Calculated properties

Na2 O4 P1 Tl1(100) in I-42m, d_slab = 11.2 Å
functional: DFT-r2SCAN
surface energy: 0.55 J/m2

CrB-type MnB(001), d_slab = 17.6 Å
functional: r2SCAN+rVV10
surface energy: 3.24 J/m2